Computed values

triclinic C$_{16}$H$_{10}$HgN$_{4}$O$_{2}$ (space group #2) by DFT (LDA) (remark: doubtful: it includes the strain energy of another functional's geometry) => ΔH$_{f}$ -0.15 eV atom⁻¹
monoclinic SSe$_{3}$Zn$_{4}$ (space group #7) by DFT (LDA) (remark: doubtful: it includes the strain energy of another functional's geometry) => configurational energy (Pmn21 ordering taken as zero) 2.172 meV/atom
hexagonal SnTe$_{2}$ (space group #186) by MS-B86bl => D(E) averaged from about 0.2 eV below to about 0.2 eV above E$_{F}$ 0.431 states/eV per atom
rhodochrosite (MnCO3) (space group R-3c), +2% uniaxial strain along [0001] by DFT (r2SCAN) => a-axis length 4.752 Å, lattice constant c 15.82 Å, ρ$_{calc}$ 3.701 g/cm3, mean nearest-neighbour distance 1.471 Å, min. O–1NN distance 1.292 Å, longest center-to-vertex distance in the O coordination polyhedron 1.292 Å; vs measured: unstrained MnCO3 (rhodochrosite, R-3c): a = 4.77, c = 15.67 Å (X-ray diffraction), density 3.6 g/cm³